gaseous MoSF⁻, quintet, anion of: fluorosulfidomolybdenum; ωB97X-D3(BJ) (remark: a ground state's spin is unsure); harm. freq. (mode 1/3, ascending) 114 cm-1; harm. freq. (mode 2/3, ascending) 486 cm-1; harm. freq. (mode 3/3, ascending) 530 cm-1